Computed values

triclinic CsGeTaS5 (space group P-1), under biaxial strain of +1.2% in the (001) plane by DFT-r2SCAN → distance from Ta to its farthest first-shell neighbor 2.630 Å, εzz (z normal to the (001) plane) -0.903 %
monoclinic Hf3Ta2N5 (space group C2/m), under biaxial strain of +2.4% in the (001) plane by DFT-r2SCAN → distance from Ta to its farthest first-shell neighbor 2.352 Å, εzz (z normal to the (001) plane) -1.514 %
monoclinic Ta2Nb2CN3 (space group Cm), uniaxially strained by -2% along [100] by DFT-r2SCAN → distance from Ta to its farthest first-shell neighbor 2.235 Å, mean ε_trans 0.509 %
RbTaP2O8 (space group C2/m), +1.5% uniaxial strain along [001] by DFT-HSE06 → distance from Ta to its farthest first-shell neighbor 1.965 Å
Ta5Ru (space group C2/m), -1.5% biaxial strain in the (001) plane by DFT-r2SCAN → distance from Ta to its farthest first-shell neighbor 3.363 Å, εzz (z normal to the (001) plane) 1.515 %
orthorhombic HfZrTa2NbC5 (space group Imm2), under biaxial strain of +3% in the (001) plane by DFT-r2SCAN → distance from Ta to its farthest first-shell neighbor 2.340 Å, εzz (z normal to the (001) plane) -1.538 %
Ta3Co5 (space group Cmmm), at 8 GPa by DFT-r2SCAN → distance from Ta to its farthest first-shell neighbor 2.944 Å, volumetric strain -2.963 %
monoclinic silver tantalate (space group C2/m), P = 3 GPa by DFT-r2SCAN → distance from Ta to its farthest first-shell neighbor 2.209 Å, volumetric strain -2.821 %
orthorhombic TaNb2MoW12 (space group Fmmm), P = 12 GPa by DFT-r2SCAN → distance from Ta to its farthest first-shell neighbor 2.729 Å, volumetric strain -3.772 %
Ta5Al (space group Cmmm), +0.75% uniaxial strain along [010] by DFT-r2SCAN → distance from Ta to its farthest first-shell neighbor 3.430 Å, mean ε_trans -0.262 %
wolframite-type scandium orthotantalate (space group P2/c), uniaxially strained by -1.2% along [010] by DFT-HSE06 → distance from Ta to its farthest first-shell neighbor 2.122 Å
orthorhombic Ta9Cu (space group Cmmm), P = 1.5 GPa by DFT-r2SCAN → distance from Ta to its farthest first-shell neighbor 3.344 Å, volumetric strain -0.750 %